DFT results

Crystal; Space group; System; Method; Result
IrZrAs(10-10) surface; No. 189; 11.4 Å film; HSE06; density of electronic states g(E) within roughly 0.2 eV on either side of the Fermi level 0.260 states/eV per atom
ZnAl3; C2/m; In substituting for Zn, 1 in 9; PBEsol; density of electronic states g(E) within roughly 0.4 eV on either side of the Fermi level 0.376 states/eV per atom